First-principles data

NbF₅ on hydroxylated α-Al₂O₃(0001) with 15.3 bridging OH per nm², non-dissociative adsorption, θ = 0.73 nm⁻² / r²SCAN+rVV10 (remark: a bond of the surface opens) / deformation energy of the surface 0.96 eV / deformation energy of the adsorbate 0.94 eV / interaction energy of the deformed adsorbate and surface -3.72 eV / nonlocal dispersion term of the adsorption energy -0.34 eV / zero-point energy change on adsorption 0.02 eV / highest harmonic wavenumber of the adsorbate 699 cm-1
CO₂ adsorption on fluorinated monoclinic HfO₂(001), bridging F coverage 7.6 nm⁻², non-dissociative adsorption, θ = 0.95 nm⁻² / r²SCAN+rVV10 (remark: one of several forms of this termination; the surface is metastable, as it has a lower form) / deformation energy of the surface 0.10 eV / deformation energy of the adsorbate 0.02 eV / interaction energy of the deformed adsorbate and surface -0.73 eV / nonlocal dispersion term of the adsorption energy -0.18 eV / zero-point energy change on adsorption 0.03 eV / highest harmonic wavenumber of the adsorbate 2420 cm-1
SiMe3Cl adsorbed on amorphous SiO2 with 4.1 F per nm², non-dissociative adsorption, θ = 0.69 nm⁻² / r²SCAN+rVV10 (remark: one small patch, and a learned potential made the glass; the surface is metastable, as it has a lower form) / deformation energy of the surface 0.01 eV / deformation energy of the adsorbate 0.01 eV / interaction energy of the deformed adsorbate and surface -0.55 eV / nonlocal dispersion term of the adsorption energy -0.39 eV
SiH3(NMe2) adsorbed on 4H-SiC(0001), with one H on each top Si atom, coverage 1.02 per nm², intact / r²SCAN+rVV10 / deformation energy of the surface 0.00 eV / deformation energy of the adsorbate 0.00 eV / interaction energy of the deformed adsorbate and surface -0.33 eV / nonlocal dispersion term of the adsorption energy -0.26 eV
HF on Si(110) terminated by one H atom per surface Si atom, non-dissociative adsorption, θ = 0.80 nm⁻² / r²SCAN+rVV10 / deformation energy of the surface 0.01 eV / deformation energy of the adsorbate 0.01 eV / interaction energy of the deformed adsorbate and surface -0.17 eV / nonlocal dispersion term of the adsorption energy -0.05 eV / zero-point energy change on adsorption 0.04 eV / highest harmonic wavenumber of the adsorbate 3843 cm-1
octafluorocyclobutane adsorbed on TiN(111), with a full layer of NH in the places of the next N, non-dissociative adsorption, θ = 1.08 nm⁻² / r²SCAN+rVV10 (remark: an idealized termination) / deformation energy of the surface 0.00 eV / deformation energy of the adsorbate 0.00 eV / interaction energy of the deformed adsorbate and surface -0.36 eV / nonlocal dispersion term of the adsorption energy -0.30 eV
SiMe3F adsorbed on β-Si3N4(0001) with 6.0 NH2 and 6.0 NH per nm², non-dissociative adsorption, θ = 0.67 nm⁻² / r²SCAN+rVV10 / deformation energy of the surface 0.01 eV / deformation energy of the adsorbate 0.01 eV / interaction energy of the deformed adsorbate and surface -0.45 eV / nonlocal dispersion term of the adsorption energy -0.27 eV